{"compound": "orthorhombic ClCsI4Rb4", "space_group": "Immm", "method": "PET-OMAD-S (machine-learned potential)", "Voigt–Reuss–Hill shear modulus [GPa]": 4.80, "VRH-averaged elastic modulus E [GPa]": 12.52, "maximum phonon frequency at Γ (simulation cell) [1/cm]": 100.8, "ΔH_mix relative to CsRb4I5 (Immm) and CsRb4Cl5 (Immm) [meV atom⁻¹]": 11.19, "ν (Hill average)": 0.304, "polycrystalline longitudinal elastic wave velocity vl [km/s]": 2.172}